Calculated properties

1. indium phosphide, missing P atom adjacent to Sn substituting for In, charge +2, atom: P with 3 In at 2.57 to 2.59 Å and 1 Sn at 2.61 Å, 2.6 Å from the defect: HSE06 ΔSCF on r2SCAN geometries (remark: such values missed their lab check, which had only other elements; one k-point can split like atoms by about 0.3 eV) P 2p binding energy shift with respect to the pristine bulk 0.48 eV